First-principles data

Q: What does DFT-PBEsol give for the band of the bend of SiH bonded to Ge and two Si (2 modes per cell) beside the reacting site before the step SiH2Cl2(g) → SiH2Cl* + Cl* (at two bonded surface atoms (bare Ge and bare Ge)) on otherwise H-saturated Si(110) surface (1.3 nm² cell)?
A: The intensity-weighted band centre (harmonic) is 578 1/cm.

Task: estimate the rev-vdW-DF2 result for the band of the Si-O stretch of OH bonded to Si (mixed with the motion of the slab's own bonds; bend of OH bonded to Si; the higher in wavenumber of 2 such; 5 modes per cell) at the reacting site after the step O-H* + HfCp2Cl2 → O-Hf(C5H5)2Cl* + HCl on α-cristobalite SiO2(101) surface with 4.9 single silanol groups per nm² (1.6 nm² cell) (remark: such values missed their lab check in r2SCAN+rVV10; the product may have lower forms).
Answer: intensity-weighted band centre (harmonic) 941 1/cm

Q: What does DFT-PBEsol give for the band of the torsion of CH3 bonded to N (mixed with the skeletal bend at Si bonded to three C and N; one mode per cell) at the reacting site after the step SiMe3(NMe2) → SiMe3* + NMe2* on bare (0001) surface of β-Si3N4 (1.5 nm² cell) (remark: such values missed their lab check in r2SCAN+rVV10; the product may have lower forms; less sure, as it couples to atoms that were held)?
A: The harm. freq. is 351 1/cm.

Q: What does HSE06 at r2SCAN's lattice give for Si on La's site next to Sr on La's site in hexagonal La2O3 (P-3m1) (charge 0, C1 but nearly Cs symmetry, local vibrational mode: the 2nd highest of 4) (remark: its lab check passed, but had no case like this)?
A: The harm. freq. is 862 1/cm.